Formula & Space group & System & Functional & Remark & Result \\
\hline
Re3N & P-6m2 & (11-20) surface, 7.0 Å film & DFT (LDA) & - & density of states within about 0.2 eV of the Fermi level 0.794 states/eV per atom \\
iron(III) oxide (Fe$_{2}$O$_{3}$) & No. 167 & (10$\bar{1}$1) face, 5.8 Å film & DFT (r2SCAN) & - & density of states within about 0.2 eV of the Fermi level 0.362 states/eV per atom; spin polarisation near the Fermi level 24.52 %; largest spin moment on one atom 3.194 μB \\
NaAlGe & P4/nmm & (100) surface, 10.5 Å film & RPBE & - & density of states within about 0.2 eV of the Fermi level 0.182 states/eV per atom \\
ordered PdGe$_{0.5}$Si$_{0.5}$ (010) surface & No. 11 & 7.0 Å film & DFT (r2SCAN) & doubtful & density of states within about 0.2 eV of the Fermi level 0.384 states/eV per atom \\
titanium mononitride (TiN) & - & (001) face, 10.5 Å film & DFT (LDA) & - & density of states within about 0.2 eV of the Fermi level 0.396 states/eV per atom \\
SrCaPt2Cd & Imm2 & (010) surface, 8.8 Å film & DFT (PBEsol) & - & density of states within about 0.2 eV of the Fermi level 0.476 states/eV per atom \\
MoRuSi & No. 216 & - & DFT (PBEsol) & - & density of states within about 0.2 eV of the Fermi level 0.176 states/eV per atom; mean Fermi velocity 3.645 10⁵ m/s \\
TiPd2Te4Se2 & P3m1 & sheet, 2 layers & PBE+D3(BJ) & - & density of states within about 0.2 eV of the Fermi level 0.541 states/eV per atom \\
VMoN$_{2}$ (11$\bar{2}$0) surface & No. 187 & 8.5 Å film & DFT (PBEsol) & - & density of states within about 0.2 eV of the Fermi level 0.577 states/eV per atom \\
MgSc$_{2}$Al (110) surface & No. 225 & 9.7 Å film & DFT (PBEsol) & - & density of states within about 0.2 eV of the Fermi level 0.970 states/eV per atom \\
HfZrCN & R3m & (11-20) surface, 4.9 Å film & DFT (PBEsol) & - & density of states within about 0.2 eV of the Fermi level 0.390 states/eV per atom \\
BaCu$_{2}$Ga (11$\bar{2}$0) surface & No. 166 & 6.5 Å film & r2SCAN+D3(BJ) & - & density of states within about 0.2 eV of the Fermi level 0.754 states/eV per atom \\
NbV (010) surface & No. 65 & 4.6 Å film & DFT (PBE) & - & density of states within about 0.2 eV of the Fermi level 1.520 states/eV per atom \\
ordered Si$_{2.5}$Ge$_{1.5}$C (100) surface & No. 44 & 7.0 Å film & DFT (LDA) & - & density of states within about 0.2 eV of the Fermi level 0.156 states/eV per atom \\
MnSe & - & (001) film, about 10 Å thick, with Zn for the outermost Mn & DFT (LDA) & - & density of states within about 0.2 eV of the Fermi level 0.493 states/eV per atom; spin polarisation near the Fermi level -8.71 %; largest spin moment on one atom 3.661 μB \\
η2-AlCu (100) surface & - & 13.7 Å film & DFT (PBEsol) & - & density of states within about 0.2 eV of the Fermi level 0.269 states/eV per atom \\
Sc3Al & Pm-3m & (111) surface, 12.6 Å film & DFT (LDA) & - & density of states within about 0.2 eV of the Fermi level 1.552 states/eV per atom \\
PdPtSTe & No. 160 & two-dimensional crystal, 4 layers & r2SCAN+D3(BJ) & - & density of states within about 0.2 eV of the Fermi level 0.526 states/eV per atom \\
diindium tritelluride (In$_{2}$Te$_{3}$) & No. 166 & two-dimensional crystal, 3 layers & PBE+D3(BJ) & - & density of states within about 0.2 eV of the Fermi level 0.328 states/eV per atom \\
Ga$_{2}$NP & No. 156 & - & DFT (PBEsol) & - & density of states within about 0.2 eV of the Fermi level 0.089 states/eV per atom \\
Mo$_{2}$Fe & No. 69 & - & DFT (PBE) & doubtful & density of states within about 0.2 eV of the Fermi level 0.699 states/eV per atom; mean Fermi velocity 5.214 10⁵ m/s \\
MgAl$_{2}$ & - & (0001)-oriented slab, about 7 Å thick ({111} on the underlying cubic axes), with In for the outermost Al & DFT (PBE) & - & density of states within about 0.2 eV of the Fermi level 0.520 states/eV per atom \\
SrNi$_{2}$Ge$_{2}$ & No. 139 & - & DFT (PBE) & - & density of states within about 0.2 eV of the Fermi level 0.664 states/eV per atom \\
NiAgCu$_{2}$Al$_{2}$ (110) surface & No. 99 & 4.3 Å film & AM05 & doubtful & density of states within about 0.2 eV of the Fermi level 0.488 states/eV per atom \\